{"compound": "ZnMgO2", "space_group": "#26", "system": "calcium incorporated on the magnesium sublattice, ordered alloy, chemical potentials referenced to the elemental phases", "method": "rev-vdW-DF2 with HSE06 band edges", "remark": "not checked against measurements", "formation energy with Fermi level in mid gap [eV]": 0.01, "most stable charge with Fermi level in mid gap [e]": 0.00}